Computed values

the study of adsorption in HSE06+D4 (starting from r²SCAN's structures) predicts that the (001) surface of Sr3Ga2O6 (space group I4/mmm) has an adsorption energy of F by HSE06+D4 of 1.39 eV.

the study of adsorption in HSE06+D4 (starting from r²SCAN's structures) gives the (001) facet of Y<sub>2</sub>O<sub>2</sub>(O<sub>2</sub>) (space group C2/m) an adsorption energy of F by HSE06+D4 of 1.46 eV.

the study of adsorption in HSE06+D4 (starting from r²SCAN's structures) gives the CaCd<sub>3</sub>O<sub>4</sub>(201) surface (space group Cmmm) an adsorption energy of F by HSE06+D4 of 1.506 eV.

the study of adsorption in HSE06+D4 (starting from r²SCAN's structures) gives the tetragonal BaO<sub>2</sub>(110) surface an adsorption energy of F by HSE06+D4 of 0.54 eV.

the study of adsorption in HSE06+D4 (starting from r²SCAN's structures) gives the Y<sub>2</sub>HfO<sub>5</sub>(110) surface (space group Cmcm) an adsorption energy of F by HSE06+D4 of 1.045 eV.

the study of adsorption in HSE06+D4 (starting from r²SCAN's structures) predicts that the CaSc<sub>2</sub>O<sub>4</sub>(100) surface (space group Pnma) has an adsorption energy of F by HSE06+D4 of 0.353 eV.

the study of adsorption in HSE06+D4 (starting from r²SCAN's structures) predicts that the (100) surface of ZnAl2O4 spinel (space group Fd-3m) has an adsorption energy of F by HSE06+D4 of 1.249 eV.

the study of adsorption in HSE06+D4 (starting from r²SCAN's structures) predicts that the CaMgO<sub>2</sub>(10-14) surface (space group R-3m) has an adsorption energy of F by HSE06+D4 of 0.957 eV.

the study of adsorption in HSE06+D4 (starting from r²SCAN's structures) gives the MgZr<sub>2</sub>O<sub>5</sub>(110) surface (space group Cmcm) an adsorption energy of F by HSE06+D4 of 1.202 eV.

the study of adsorption in HSE06+D4 (starting from r²SCAN's structures) predicts that the SrSc<sub>2</sub>O<sub>4</sub>(130) surface (space group Cmcm) has an adsorption energy of F by HSE06+D4 of 0.666 eV.

the study of adsorption in HSE06+D4 (starting from r²SCAN's structures) predicts that the (010) surface of Sr3Hf2O7 (space group Ccce) has an adsorption energy of F by HSE06+D4 of 0.844 eV.

the study of adsorption in HSE06+D4 (starting from r²SCAN's structures) gives the Ca<sub>2</sub>ZrO<sub>4</sub>(010) surface (space group Pbam) an adsorption energy of F by HSE06+D4 of 0.889 eV.

the study of adsorption in HSE06+D4 (starting from r²SCAN's structures) gives the BaCaZr<sub>2</sub>O<sub>6</sub>(100) surface (space group Imm2) an adsorption energy of F by HSE06+D4 of 0.353 eV.

the study of adsorption in HSE06+D4 (starting from r²SCAN's structures) gives the Lu<sub>2</sub>ZrO<sub>5</sub>(110) surface (space group Cmcm) (slab: large) an adsorption energy of F by HSE06+D4 of 1.157 eV.